First-principles data

Calculations on the (110) surface of NaBi (P4/mmm) (7.2 Å film) with r2SCAN meta-GGA (remark: doubtful: it includes the strain energy of another functional's geometry) yield a surface formation energy of 0.41 J/m2.
With DFT (PBEsol), we obtain for zinc-blende SZn (110) (t_film = 11.4 Å) a surface formation energy of 0.53 J/m2.
Experiment gives Si (Fd-3m) a surface energy of 1.81 J/m² (single crystal, (110) face, double cantilever beam). With PET-OMat-S (machine-learned potential), we obtain for β-tin Si (110) (I41/amd) (t_film = 11.9 Å) a surface formation energy of 1.08 J/m2.
Calculations on tetragonal B5LaP (110) (P4mm) (t_film = 11.9 Å) with revPBE (remark: doubtful: it includes the strain energy of another functional's geometry) yield a surface formation energy of 0.65 J/m2.
Calculations on the (100) surface of Ga3SbS4 (I4/mmm) (11.0 Å film) with DFT (PBE) yield a surface formation energy of 0.14 J/m2.
Calculations on rhombohedral C3Ge2Si4Sn (11-20) (R3m) (t_film = 5.3 Å) with SevenNet-l3i5 (machine-learned potential) yield a surface formation energy of 0.74 J/m2.
With DFT (PBE), we obtain for tetragonal Pb3Se2Te (110) (I4/mmm) (t_film = 9.3 Å) (remark: doubtful: it includes the strain energy of another functional's geometry) a surface formation energy of 0.13 J/m2.
With PET-OMAD-S (machine-learned potential), we obtain for tetragonal S2Si (110) (I-42d) (t_film = 10.0 Å) a surface formation energy of 0.67 J/m2.
Calculations on orthorhombic Ge2NiPt (110) (Pmc21) (t_film = 12.4 Å) with PET-OMat-S (machine-learned potential) yield a surface formation energy of 0.92 J/m2.
Calculations on cubic HLi (110) (Fm-3m) (t_film = 12.6 Å) with DFT (PBE) yield a surface formation energy of 0.72 J/m2.
Calculations on the (11-20) surface of CdGa4As4S (R3m) (8.0 Å film) with DFT-LDA (remark: doubtful: it includes the strain energy of another functional's geometry) yield a surface formation energy of 0.72 J/m2.
With r2SCAN+rVV10+SOC, we obtain for cubic Cl2Sr (111) (t_film = 12.0 Å) a surface formation energy of 0.31 J/m2.
With revPBE, we obtain for the (010) surface of ScGaN2 (Pmmn) (9.0 Å film) (remark: doubtful: it includes the strain energy of another functional's geometry) a surface formation energy of 0.70 J/m2.
Calculations on 2H-AlP (10-10) (t_film = 13.5 Å) with vdW-DF-cx (remark: doubtful: it includes the strain energy of another functional's geometry) yield a surface formation energy of 1.01 J/m2.
With RPBE, we obtain for orthorhombic Al2Cd (100) (Immm) (t_film = 7.2 Å) a surface formation energy of 0.66 J/m2.
Calculations on rhombohedral AsGaILi (11-20) (R3m) (t_film = 8.3 Å) with MACE-MPA-0 (machine-learned potential) yield a surface formation energy of 0.31 J/m2.